First-principles data

When tetragonal AsIn2Sb (P-4m2, tetragonal) is calculated with PET-OMat-S (machine-learned potential), the shear modulus (Hill average) is 20.96 GPa, the Young's modulus (Hill average) is 54.26 GPa, the elastic constant C11 is 77.59 GPa, the elastic constant C12 is 20.69 GPa, the elastic constant C13 is 34.50 GPa and the elastic constant C33 is 60.73 GPa.
We ran DFT-LDA on TiNbN2 (C2/m) (-0.8% uniaxial strain along [100]) and found that its density of states within about 0.4 eV of the Fermi level is 0.419 states/eV per atom, its energy relative to the unstrained cell is 0.856 meV/atom and its uniaxial stress, positive in tension is -3.333 GPa.
We ran rev-vdW-DF2 on cubic perovskite BaMoO3 (+1% biaxial strain in the (110) plane) (remark: doubtful: the k-mesh, or the interpolation on it, may be too coarse) and found that its density of states within about 0.2 eV of the Fermi level is 0.402 states/eV per atom.
When CSTi2 (211 MAX phase, P63/mmc) at ambient pressure is measured, the density is 4.6 g/cm³. When CSTi2 (hexagonal, P63/mmc) at ambient pressure is measured, a = 3.21, c = 11.2 Å. When hexagonal CSTi2 (P63/mmc, hexagonal) (at 4 GPa) is calculated with DFT (PBE), the lattice constant a is 3.180 Å, the lattice constant c is 11.19 Å, the density is 4.738 g/cm³, the mean distance to the nearest neighbour is 2.233 Å, the shortest distance from S to its first shell of neighbours is 2.491 Å and the longest distance from S to its first shell of neighbours is 2.491 Å.